{"compound": "Al2ZrTi2Si2O13", "space_group": "P312, no. 149", "method": "r2SCAN", "net magnetic moment μ [μB/atom]": 0.00}
{"compound": "InGa12AlN14", "space_group": "Pmc21, no. 26", "method": "r2SCAN", "net magnetic moment μ [μB/atom]": 0.00}
{"compound": "NaCaAg2", "space_group": "Fm-3m, no. 225", "method": "r2SCAN", "net magnetic moment μ [μB/atom]": 0.00}
{"compound": "BaCoN", "space_group": "Cmcm, no. 63", "method": "r2SCAN", "net magnetic moment μ [μB/atom]": 0.00}
{"compound": "Rb2TeO3", "space_group": "P-3, no. 147", "method": "r2SCAN", "net magnetic moment μ [μB/atom]": 0.00}
{"compound": "K4Ba3Bi7O21", "space_group": "R-3m, no. 166", "method": "r²SCAN+rVV10", "net magnetic moment μ [μB/atom]": 0.00}
{"compound": "kesterite Cu2ZnGeTe4", "method": "r2SCAN", "net magnetic moment μ [μB/atom]": 0.00}
{"compound": "Tl2Ti2O7", "space_group": "P43212, no. 96", "method": "r2SCAN", "net magnetic moment μ [μB/atom]": 0.00}